PBE0-D3(BJ) run on gaseous Cu(nacnac)(NMe3), nacnac: N,N'-dimethyl-2,4-pentanediiminato finished: shortest Cu-N distance (centre to ligand) = 1.914 Å, longest Cu-N distance (centre to ligand) = 2.047 Å, intrinsic atomic orbital charge on the central Cu = 0.64 e, Bader charge on the central Cu = 0.58 e